Simulation summary

Calculations on CuPt-ordered Ga2PAs (space group R3m) with PBEsol on HSE06 bands + SOC (remark: doubtful) yield a hole mobility parallel to c at T = 300 K of 172.7 cm2/V·s and a hole mobility μ_h normal to the plane of strain at 300 K of 172.7 cm2/V·s.
With PBEsol on HSE06 bands + SOC, we obtain for HfSnS4 (space group P-3m1) (remark: doubtful) a hole mobility parallel to c at T = 300 K of 22.27 cm2/V·s and a hole mobility μ_h normal to the plane of strain at 300 K of 22.27 cm2/V·s.
Calculations on B2PAs (space group P-4m2, No. 115) with PBEsol on HSE06 bands + SOC (remark: doubtful) yield a hole mobility parallel to c at T = 300 K of 2605 cm2/V·s, a μ_h along the stress axis at 300 K of 2301 cm2/V·s and a mean transverse hole mobility μ_h (⊥ loading axis, T = 300 K) of 2453 cm2/V·s.
With PBEsol on HSE06 bands + SOC, we obtain for Mg2STe (space group P3m1) (remark: doubtful) a hole mobility parallel to c at T = 300 K of 1.340 cm2/V·s and a hole mobility μ_h normal to the plane of strain at 300 K of 1.340 cm2/V·s.